First-principles data

CdInSbS (R3m), (11-20) surface, 11.0 Å film by LDA => electron affinity χ 4.42 eV
Sc5GeS4, (110) film, about 12 Å thick ({210} on the underlying cubic axes) by HSE06 => density of states N(E) averaged over approximately EF ± 0.2 eV 0.384 states/eV per atom
monoclinic ordered Cd₀.₅Hg₀.₅S₀.₂₅Te₀.₇₅ (Cm, #8) by HSE06 (remark: doubtful: it includes the strain energy of another functional's geometry) => E_form -0.42 eV per atom
Mg2CdZnO4 (I-42m), Cu substituting for Cd, 1 in 8 by HSE06 (remark: doubtful) => calculated largest energy gap near the Fermi level 2.875 eV
Mg2Cd2SeTe3 (Amm2) by r2SCAN (remark: doubtful) => atomic volume 32.6 Å3/atom
MnFe2Ni (R-3m), (11-20) surface, 3.6 Å film by HSE06 (remark: doubtful: it includes the strain energy of another functional's geometry) => surface energy 1.06 J m-2
rhombohedral TiTa₃RuCo₇ (R3m, #160), point defect Fe_Ru, 1 in 4 by PBEsol => density of states N(E) averaged over approximately EF ± 0.4 eV 1.396 states/eV per atom, spin polarization near EF -8.37 %, maximum local spin moment 1.095 μB
cubic TiCr₂ (Fd-3m, #227), point defect Sb_Ti, 12.5% Sb by HLE17 => density of states N(E) averaged over approximately EF ± 0.4 eV 0.968 states/eV per atom